Calculated properties

Ta4Nb3W (space group P4/mmm), neutral tungsten monovacancy (V(W)), 32-atom cell | DFT (PBEsol) | density of states within about 0.4 eV of the Fermi energy: 1.224 states/eV per atom